| formula | space group | system | functional | remark | result | experiment |
|---|---|---|---|---|---|---|
| Cd2MgS4Zn | P3m1 | - | BLYP | - | hole effective mass mh* harmonically averaged over directions 0.493 m_0 | - |
| Al4As2PSb | R3m | - | PBEsol | - | hole effective mass mh* harmonically averaged over directions 0.261 m_0 | - |
| ordered Hf0.5Zr0.5O2 | P-4m2 | under biaxial strain of +1.6% in the (001) plane | r2SCAN | doubtful | hole effective mass mh* harmonically averaged over directions 1.462 m_0 | - |
| ordered Sn0.875Ge0.125O | Cm | - | vdW-DF-C09 | doubtful: it relaxed to a cell whose proportions differ from the given one's by over 8% | hole effective mass mh* harmonically averaged over directions 0.979 m_0 | - |
| high tridymite (O2Si) | - | under biaxial strain of -0.8% in the (10-10) plane | PBE | doubtful | hole effective mass mh* harmonically averaged over directions 1.494 m_0 | - |
| AlGaN4Sc2 | Imm2 | ε = +1.5% along [010], all other strain components zero | PBEsol | - | hole effective mass mh* harmonically averaged over directions 0.321 m_0; energy relative to the unstrained structure 2.374 meV per atom; uniaxial stress (+ tensile, − compressive) 5.041 GPa | - |
| BaCaHfO6Zr | F-43m | - | PBEsol | doubtful | hole effective mass mh* harmonically averaged over directions 1.232 m_0 | - |
| SnSi4Ge5 | I-4 | +0.8% uniaxial strain along [001] | PBEsol | - | hole effective mass mh* harmonically averaged over directions 0.120 m_0; energy relative to the unstrained structure 0.423 meV per atom; uniaxial stress (+ tensile, − compressive) 0.784 GPa | - |
| ordered ZnSe0.5Te0.5 | R3m | - | PBEsol | - | hole effective mass mh* harmonically averaged over directions 0.180 m_0; Hill-averaged shear modulus GH 25.73 GPa; Young's modulus (Voigt–Reuss–Hill average) 67.00 GPa; stiffness matrix element C11 96.21 GPa; stiffness matrix element C12 38.46 GPa | - |
| PtS6TiZr | - | nanosheet, +1.5% equibiaxial in-plane strain | RPBE | - | hole effective mass mh* harmonically averaged over directions 0.446 m_0 | - |
| AsCsH2O4 | P21/m | ε = +1% along [100], all other strain components zero | PBE | doubtful | hole effective mass mh* harmonically averaged over directions 5.730 m_0 | - |
| zincblende CdSe | F-43m | under biaxial strain of +2% in the (001) plane | PBEsol | - | hole effective mass mh* harmonically averaged over directions 0.101 m_0; energy relative to the unstrained structure 2.824 meV per atom; average in-plane stress (tensile positive) 0.841 GPa | unstrained CdSe (P63mc): hole mass = 0.6 m_e |
| HfO6Pb2Zr | R3m | +1% uniaxial strain parallel to [11-20] | PBE | doubtful | hole effective mass mh* harmonically averaged over directions 0.746 m_0 | - |
| O5Ta2 | Pmm2 | ε = +3% along [010], all other strain components zero | optB88-vdW | - | hole effective mass mh* harmonically averaged over directions 1.822 m_0 | - |
| ordered SnS1.5Se0.5 | Cm | at 6 GPa | LDA | doubtful | hole effective mass mh* harmonically averaged over directions 0.681 m_0 | - |
| Ag2LiCl2Br | P3m1 | +3% biaxial strain in the (0001) plane, other dimensions held | GLLB-SC | doubtful | hole effective mass mh* harmonically averaged over directions 1.278 m_0 | - |
| BrCsF2Tl | Imm2 | - | PBEsol | - | hole effective mass mh* harmonically averaged over directions 1.060 m_0 | - |
| Sn4PbSTe4 | R3m | - | PBE | doubtful: the gap is so narrow that the bands may be inverted | hole effective mass mh* harmonically averaged over directions 0.090 m_0 | - |
| MgSn5O6 | Cm | +1.6% uniaxial strain along [010] | r2SCAN | - | hole effective mass mh* harmonically averaged over directions 0.888 m_0; energy relative to the unstrained structure 2.395 meV per atom; uniaxial stress (+ tensile, − compressive) 2.930 GPa | - |
| O6SnSr2Zr | I4/m | - | PBEsol | doubtful | hole effective mass mh* harmonically averaged over directions 2.401 m_0 | - |
| CaHfO6PbTi | P-42c | - | PBE | doubtful | hole effective mass mh* harmonically averaged over directions 1.374 m_0 | - |
| InGaS2 | P63mc | +1.5% biaxial strain in the (0001) plane | r2SCAN+D3(BJ) | - | hole effective mass mh* harmonically averaged over directions 0.369 m_0; energy relative to the unstrained structure 3.629 meV per atom; average in-plane stress (tensile positive) 1.683 GPa | - |
| Pb2HfTiO6 | Pmm2 | - | RPBE | doubtful | hole effective mass mh* harmonically averaged over directions 0.567 m_0 | - |
| MgGeO2 | C2/m | at 20 GPa | GLLB-SC | - | hole effective mass mh* harmonically averaged over directions 0.719 m_0 | - |